{"formula": "Zr-doped MgZnO₂ (Pmc2₁) with 3.12% of the Mg sites replaced by Zr (6.6×10²⁰ cm⁻³)", "case": "ordered alloy, neutral dopants in a periodic supercell, undoped r2SCAN lattice parameters, without SOC", "xc": "TASK on r2SCAN geometries", "remark": "not checked against measurements", "Fermi velocity relative to that of the undoped band, corrected for supercell zone folding": 1, "unfolded-band spectral weight at kF [%]": 95, "zirconium admixture in the band at the Fermi energy [%]": 1.1, "pre-doping band weight on the replaced atom at EF [%]": 0.2}
{"formula": "a-In-Zn-O (cation ratio In:Zn = 5:1)", "case": "Zn atom (bonded to 4 O; 3.33 Å from the defect) at an O vacancy holding one H (charge -1; as H on metal; the missing O was bonded to 3 In; nearest metals In at 1.9 Å, In at 2.0 Å, In at 3.4 Å, In at 3.5 Å and Zn at 3.5 Å)", "xc": "HSE06 on r2SCAN geometries", "remark": "such values missed their lab check; a learned potential made the glass; it may ionize in a larger cell; metals trap two of the electrons, and in HSE06 such forms are almost never as stable as charge +1", "zinc-67 quadrupolar coupling C_Q [MHz]": 36.8}
{"formula": "CHCC(CH)O on Ir(100)", "xc": "rev-vdW-DF2", "q_Bader(ads) [e]": -0.66, "work-function difference between the surface with and without the adsorbate, one adsorbate per 1.19 nm² [eV]": 0.23, "maximum harmonic vibrational wavenumber of the adsorbate [cm⁻¹]": 2990}
{"formula": "monoclinic HfO2", "sg": "P21/c", "case": "Ca on Hf's site next to Ti on Hf's site, charge -1, spin 1/2, about C1 symmetry, nucleus: O with 1 Ti at 1.87 Å, 1 Hf at 2.12 Å and 1 Ca at 2.53 Å, 2.16 Å from the atom with the most spin", "xc": "PBEsol on HSE06 geometries", "remark": "this charge is never the stable one", "¹⁷O A_iso [MHz]": -33.0, "anisotropic part b of the ¹⁷O hyperfine interaction (A∥ = a_iso + 2b) [MHz]": -56.4, "quadrupolar coupling constant χ of oxygen-17 [MHz]": -5.41, "site spin magnetisation (Voronoi-cell integration) [electrons]": 0.369}
{"formula": "zinc-blende GeSi", "case": "Mn_Si, an ordered alloy, charge -1, spin 2, about Cs symmetry, nucleus: Mn with 4 Ge at 2.46 to 2.52 Å, part of the defect and with the most spin", "xc": "HSE06", "remark": "not checked against measurements; may be spin-contaminated", "nuclear quadrupole coupling constant of ⁵⁵Mn [MHz]": 59.9, "ηQ": 0.06}
{"formula": "polar orthorhombic (Pca21) ZrO₂ with Ba on 3.12% of the cation sites and Ta on 6.25% of the cation sites", "case": "cell relaxed to zero stress, single Zr₂₉Ta₂BaO₆₄ SQS, all units switched together via the tetragonal structure", "xc": "PBEsol", "remark": "the same calculation in r2SCAN+rVV10 missed its lab check; real films switch at far lower fields", "intrinsic coercive field from max. dE/dP along the path, forward switching [MV/cm]": 11.9, "Ec,int from the path's maximum slope, backward direction [MV/cm]": 10.8}
{"formula": "SnS-type PbGeSe₂ monolayer with upper Ge–Se and lower Pb–Se sublayers, uncharged 180° domain wall", "case": "wall begun between two rows, 2 walls / 6 cells", "xc": "r2SCAN+rVV10", "remark": "not checked against measurements; the wall may be at a saddle, and functionals differ widely", "domain wall energy (negative if stripe domains are favored) [meV/Å]": 61.36, "ratio of the peak polar displacement between domain walls to that of the monodomain layer": 1.05}
{"formula": "Al₅W", "sg": "P6₃22", "case": "Nᵢ-V_W complex", "xc": "LAK + defect scattering theory", "remark": "not checked against measurements; only the initial slope, as a whole at.% may add far less", "average residual resistivity per at.% over crystal directions, dilute limit [μΩ cm per at.%]": 109}
{"formula": "C replacing Si at the Ru(0001)/C54 TiSi₂(001) coincidence interface", "case": "substituting on the most compressed Si site, one solute atom per 0.79 nm², matched at 1:3 surface cells, rotated by 29.9°, Ru strained by 2% and 1.4%, with a the shortest axis and c the longest", "xc": "r2SCAN", "remark": "not checked against measurements; an idealized interface, with no sites tried inside the Ru", "segregation energy from its most stable form, off the lattice sites beside an empty Si site, in bulk TiSi2 (negative if bound) [eV]": -0.19}
{"formula": "N₅Ta₄", "sg": "I4/m", "case": "Cd_Ta", "xc": "r2SCAN", "net Bader charge of cadmium [e]": 1.16, "atomic magnetic moment of cadmium [μB]": 0, "relaxation volume ΔV_rel [Å3]": 6.6, "d_min(Cd-N) [Å]": 2.22}
{"formula": "hydroxylated α-cristobalite SiO₂(101) (single silanols, 4.9 OH/nm²)", "case": "reaction O-Zr(NMe2)3* + N2H4 → O-Zr(NMe2)2(NHNH2)* + HNMe2 (co-reactant's ligand exchange; following O-H* + Zr(NMe2)4 → O-Zr(NMe2)3* + HNMe2; the grafted Zr is bonded to one O and one OH of the surface), A_cell = 1.63 nm²", "xc": "rev-vdW-DF2//r2SCAN+rVV10", "remark": "not checked against measurements; the starting surface has a lower form", "adsorption energy prior to reaction (negative values indicate binding) [eV]": -0.86, "final-state energy with the by-product desorbed, referenced to the isolated reactants (best site found) [eV]": -0.42}
{"formula": "bare β-Mo₂N(001)", "case": "ordered monolayer of the amine C8H19N (R-NH2 → RNH2*, R = octyl), 5.54 × 10¹⁴ molecules/cm², 1 per cell", "xc": "rev-vdW-DF2", "remark": "this kind of calculation missed its lab check; r2SCAN+rVV10's magnetism here may be an artefact; such changes were mostly too negative; its size may be too small, as electrons can leak through the layer", "work function shift ΔΦ on coating [eV]": -2.54}
{"formula": "GaP", "case": "N_P-V_Ga complex, charge -2, spin 1/2, about C1 symmetry, nucleus: P with 4 Ga at 2.36 to 2.41 Å, 3.96 Å from the atom with the most spin", "xc": "r2SCAN on HSE06 geometries", "remark": "the isotropic part lacks core polarization", "isotropic ³¹P hyperfine coupling constant [MHz]": 47.5, "b(³¹P) (A∥ = a + 2b) [MHz]": 15.9}
{"formula": "6-atom Ta nanocluster on adsorbate-free beta-Si₃N₄(0001)", "case": "minimum-energy configuration found, non-reacted with the surface", "xc": "PBEsol", "remark": "the same calculation in r2SCAN+rVV10 missed its lab check; an atom lies within the surface; rests on an intact structure that is metastable against reacting with the surface; a cluster reacted with the surface in this method; the surface is metastable, as it has a lower form; the flat form isn't level", "excess energy per atom relative to the bulk metal [eV]": 1.02, "cluster binding energy per atom with respect to atoms in vacuum (> 0 if bound) [eV]": 7.91, "fragmentation energy into adsorbed clusters of 4 and 2 atoms [eV]": -2.39, "fragmentation energy into adsorbed clusters of 3 and 3 atoms [eV]": -1.91}
{"formula": "monoclinic As₂Te₃", "case": "Se_Te, Wyckoff position 4i, 3-fold coordinated by As at 2.80 Å on average, chemical potentials chosen to minimize the formation energy, μ_Se = -0.23 eV and μ_Te = -0.01 eV referenced to the elements", "xc": "r2SCAN+rVV10 with HSE06 band edges", "remark": "not checked against measurements", "formation energy E_f of the defect with charge +2 for a Fermi level at the top of the valence band [eV]": 0.50, "formation energy E_f of the defect with charge 0 for a Fermi level at the top of the valence band [eV]": 0.09}
{"formula": "Be-doped rock-salt MgO (6 Be replacing Mg in 16 formula units)", "case": "most stable configuration found, fully relaxed, P1 symmetry, pseudocubic a ≤ b ≤ c", "xc": "PBEsol", "remark": "not checked against measurements; the rock-salt cell is probably only metastable; the rock-salt cell is far from its ideal form; includes local shifts around the defects", "c component of the average Mg polar displacement [Å]": 0.136, "ionic polarisation (point-charge model, formal valences) [μC cm⁻²]": 34.3}
{"formula": "GaInO₄Zn", "sg": "R3m", "case": "F_O, ordered approximation, O position with 1 Ga + 3 Zn in the first coordination shell, net defect charge +1", "xc": "PBEsol (partly with r2SCAN force constants) + T-matrix", "remark": "not checked against measurements; the defect's scattering is probably a little low; a charged defect's resonance can depend on the cell's size; the real, disordered material conducts heat much less well", "frequency of the lowest phonon-scattering resonance, sharp or broad, determined from scattering phase shifts [THz]": 2.2}
{"formula": "baddeleyite (O₂Zr)", "case": "Ru_Zr, charge +1, spin 3/2, about C1 symmetry, nucleus: Zr with 7 O at 2.05 to 2.33 Å, 3.37 Å from the atom with the most spin", "xc": "HSE06", "remark": "hardly checked against measurements for such a metal; the isotropic part is numerically unsure by about 3 MHz; the isotropic part lacks core polarization", "⁹¹Zr principal hyperfine coupling constant of smallest magnitude [MHz]": -3.72, "⁹¹Zr principal hyperfine coupling constant of intermediate magnitude [MHz]": -4.18, "A(⁹¹Zr) principal value (largest in magnitude) [MHz]": -5.85}
{"formula": "the reaction Al(iPr-amd)Cl* → AlCl* + iPr-amd* on Al-terminated Ni2Al3(10-11)", "case": "iPr-amd: N,N'-diisopropylacetamidinate", "xc": "rev-vdW-DF2", "remark": "this method puts whole depositions too far uphill", "surface reaction energy ΔE, each adsorbate in its own cell [eV]": -0.08}
{"formula": "a-Si₄O₅N₂", "case": "reaction Si-N + HBr → Si-Br + H-N of one molecule with one Si-N bond, one typical 1.73 Å Si–N bond, bonded neighbours: 2 O and 2 N for the target Si, 3 Si for the outgoing N, whose back-bonds lie at 123° and 125° to the bond", "xc": "r2SCAN+rVV10", "remark": "a learned potential made the glass; the attacked bond doesn't fully break", "computed Eg(Γ) at the transition state [eV]": 4.13, "computed HOMO–LUMO gap of the product cell at Γ [eV]": 4.23}
{"formula": "NTa", "sg": "Fm3̄m", "case": "free-standing 0.64 nm thick (111) film, thickness 5 atomic layers, two Ta-terminated surfaces, T = 300 K, I ∥ [12̄1]", "xc": "RPBE on rescaled r2SCAN geometries", "remark": "not checked against measurements", "width-normalized ballistic conductance at ΔEF = -0.2 eV [G₀/nm]": 4.51, "width-normalized ballistic conductance at ΔEF = -0.1 eV [G₀/nm]": 4.87, "width-normalized ballistic conductance at ΔEF = +0.1 eV [G₀/nm]": 7.15, "width-normalized ballistic conductance at ΔEF = +0.2 eV [G₀/nm]": 7.67}
{"formula": "perovskite RbNbO3", "case": "stress-free, space group Amm2, pseudocubic axes a ≤ b ≤ c", "xc": "PBEsol on r2SCAN+rVV10 geometries", "remark": "not checked against measurements; the perovskite cell is probably only metastable; one mode may be slightly unstable", "avg. O Born effective charge (BEC, aa component) [e]": -3.28, "mean oxygen dynamical effective charge along the b axis [e]": -2.65, "site-averaged BEC of O along c [e]": -2.65}
{"formula": "Pca21 Hf₀.₅Zr₀.₅O₂ with S replacing 1.56% of the anions", "case": "zero stress, single Hf₁₆Zr₁₆O₆₃S SQS cell, homogeneous polarization switching with polar and spacer layers interchanged", "xc": "r2SCAN+rVV10", "remark": "this method missed its lab check; another path to the same state is lower; real films switch at far lower fields", "intrinsic coercive field from max. dE/dP along the path, forward switching [MV/cm]": 13.7, "Ec,int from the path's maximum slope, backward direction [MV/cm]": 11.5}
{"formula": "hydrogen loss from adsorbed SiH₂I₂ (SiH₂I₂* → SiHI₂* + H*) on the Si-terminated C54-TiSi₂(111) slab carrying 10.3 preadsorbed CH₃/nm²", "case": "slab cell with a surface area of 1.36 nm²", "xc": "RPBE//rev-vdW-DF2", "remark": "the layer has a lower arrangement that the search missed; the surface itself rearranges; counts from the reactant's rearranged layer; may include a further rebuilding of the surface; the barrier may be too low, as DFT didn't follow the whole path", "transition-state level on the energy profile, with the gas-phase reactant as zero [eV]": 2.15}